[transition-state theory on ωB97M-V//r²SCAN+rVV10] methylated amorphous SiO2 (a model of SiOCH), with 2.8 Si-CH3 and 1.4 OH per nm², reaction aniline → NHPh* + H* (by N-H scission, opening one of the surface's Si-O bonds), 1.45 nm² cell, gas at 10 Pa (remark: r2SCAN+rVV10 missed its lab check on sticking probabilities; one patch of a glass that a learned potential made; the slab may have a lower form): Arrhenius activation energy for reaction from the adsorbed state (250 °C) = 1.42 eV, log10 of the surface reaction rate constant relative to the adsorbed state, k in s⁻¹, T = 250 °C = -1.5, log10 of the back-reaction rate constant in s⁻¹ at 250 °C = 2.1, log10 of the gross forward rate per site in s⁻¹ at 250 °C, not corrected for the reverse reaction = -6.3
[transition-state theory on r²SCAN+rVV10] amorphous Si3N4 with surface densities of 4.3 NH2 and 4.3 NH per nm², reaction N-H* + SiMe2(nBu)(NMe2) → N-SiMe2(nBu)* + HNMe2 (SiMe2(nBu)(NMe2) = butyl(dimethylamino)dimethylsilane), lateral cell area 2.33 nm², under 10 Pa of gas (remark: this method missed its lab check on sticking probabilities; its edge-sharing tetrahedra may be unusually reactive; one patch of a glass that a learned potential made; the slab has a lower form): Arrhenius activation energy for reaction from the adsorbed state (250 °C) = 1.39 eV, log10 of the attempt frequency for reaction from the adsorbed state in s⁻¹ at 250 °C = 11.3, log10 of the surface reaction rate constant relative to the adsorbed state, k in s⁻¹, T = 250 °C = -2.1, log10 of the back-reaction rate constant in s⁻¹ at 250 °C = -3.6, log10 of the reactive sticking coefficient at 250 °C = -14.0
[transition-state theory on optB88-vdW//r²SCAN+rVV10] bare W(110), reaction AlCl3 → AlCl2* + Cl* at a full inhibitor layer of (dimethylamino)trimethylsilane (bound by SiMe3(NMe2) → SiC5H14N* + ½ H2; 2.0 per nm²), 1.48 nm² cell, gas at 10 Pa (remark: not checked against measurements; from a constrained structure, not a true saddle; the inhibitors move aside, over an unknown barrier; the top may be a constrained point on the way into the layer; with estimated vibrations): Arrhenius activation energy for reaction from the adsorbed state (250 °C) = 0.65 eV, log10 of the surface reaction rate constant relative to the adsorbed state, k in s⁻¹, T = 250 °C = 6.4, log10 of the reactive sticking coefficient at 250 °C = 0.0
[transition-state theory on optB88-vdW//r²SCAN+rVV10] bare Ru(0001), reaction HfCp(NMe2)3 → C11H22HfN3* + H* (by C-H scission; HfCp(NMe2)3 = (cyclopentadienyl)tris(dimethylamido)hafnium) at a full inhibitor layer of diethyl sulfide (bound by Et2S → C2H5S* + C2H5*; 2.5 per nm²), less one molecule per cell,, 1.57 nm² cell, gas at 10 Pa (remark: not checked against measurements; with estimated vibrations): Arrhenius activation energy for reaction from the adsorbed state (250 °C) = 0.77 eV, log10 of the surface reaction rate constant relative to the adsorbed state, k in s⁻¹, T = 250 °C = 5.7, log10 of the back-reaction rate constant in s⁻¹ at 250 °C = 6.4, log10 of the reactive sticking coefficient at 250 °C = -1.4
[transition-state theory on optB88-vdW//r²SCAN+rVV10] a-Al2O3 slab with 7.2 surface OH per nm², reaction [C2H3O2]* + WCl5 → Cl* + [C2H3O2]WCl4* at a full inhibitor layer of acetic acid (bound by AcOH + OH* → C2H3O2* + H2O; 5.4 per nm²), less one molecule per cell,, lateral cell area 1.11 nm², under 10 Pa of gas (remark: not checked against measurements; from a constrained structure, not a true saddle; one patch of a glass that a learned potential made; the reference layer relaxed to a lower form; the slab has a lower form; with estimated vibrations): Arrhenius activation energy for reaction from the adsorbed state (400 °C) = 1.84 eV, log10 of the surface reaction rate constant relative to the adsorbed state, k in s⁻¹, T = 400 °C = -0.6, log10 of the back-reaction rate constant in s⁻¹ at 400 °C = 8.2, log10 of the gross forward rate per site in s⁻¹ at 400 °C, not corrected for the reverse reaction = -3.2